Compound & Symmetry & Case & Method & Remark & Result \\
\hline
tetragonal Sr$_{2}$NbTiO$_{6}$ & P4/mmm & at 2 gigapascals & WC & - & average DOS within approximately ±0.2 eV of the Fermi level 0.184 states/eV per atom \\
tetragonal Pb$_{3}$Ti$_{2}$SnO$_{9}$ & P4mm & under biaxial strain of -0.8% in the (001) plane & r2SCAN meta-GGA & - & lattice constant a 3.930 Å; lattice parameter c 12.75 Å; calculated density 8.269 g/cm^3; average nearest-neighbour interatomic distance 2.045 Å; minimum first-shell coordination distance d$_{min}$ of Ti 1.784 Å; maximum first-shell Ti–neighbour separation r$_{max}$ 2.352 Å \\
hexagonal TaMoSe$_{4}$ & P$\bar{6}$m2 & under biaxial strain of +2.4% in the (0001) plane & rev-vdW-DF2 & - & lattice strain perpendicular to the (0001) planes -0.949 % \\
trigonal SnSi$_{11}$ & P3m1 & - & LAK & doubtful: the gap is so narrow that the bands may be crossed or inverted & calculated electronic band gap 0.13 eV \\
rhombohedral PbSnSbBi & R3m & - & revPBE & - & volume 35.8 Å3/atom \\
trigonal MoSiC$_{2}$ & P3m1 & ordered P3m1 structure with 38% unlike-atom pairs & PET-MAD-S 1.6 (machine-learned potential) & - & heat of formation 0.17 eV atom⁻¹ \\
monoclinic W$_{2}$MoGe$_{3}$Si$_{3}$ & Cm & +1.5% strain applied along the [001] axis & DFT (PBEsol) & - & average DOS within approximately ±0.2 eV of the Fermi level 0.155 states/eV per atom; strain energy 4.051 meV/atom; uniaxial stress σ (positive in tension) 6.054 GPa \\
Ga4SSe2Te3 & - & sheet & HSE06@PBE & doubtful & valence band maximum below the vacuum level 4.72 eV \\